Computed values

compound  case  theory  remark  Ir 4f7/2 binding energy (referenced to the Fermi level, calibrated to one measured line) [eV]  Ir 4f7/2 BE shift from the substrate signal [eV]
pristine Ir(111)  surface Ir atom (bonded to 9 Ir, and to N of the adsorbate; 0.2 Å above the adsorbate-free surface's top heavy atom; one of 3 alike) beside intact adsorbed Ta(NtBu)(NEt2)3, adsorbed at an areal density of 0.63/nm²  RPBE ΔSCF on r2SCAN+rVV10 geometries  its lab check passed, but had no case like this  60.61  -0.20